Computed values

ZrSnTe in #139
functional: Meep, on r²SCAN+rVV10
wire grid's extinction ratio at 365 nm: 30.3 dB
wire grid's transmittance at 365 nm: 65 %

Ca3AgSn3 in C2/m
functional: DFT-r2SCAN
phonon-limited resistivity at 300 K: 38.6 μΩ cm

pyrochlore Y2Pt2O7
functional: DFT-r2SCAN
shear modulus: 103 GPa
Young's modulus: 266 GPa

InTeS in #14
functional: DFT-HSE06
calculated band gap: 0.49 eV